Simulation summary

Compound	Symmetry	Case	Theory	Largest screened d-shell local moment in the paramagnetic phase [μ_B]	Instantaneous d-shell moment (maximum over sites) [μ_B]
Ti2CrPt9	P4/mmm	-1% isotropic strain within the (110) plane	PBEsol+DMFT	3.819	3.992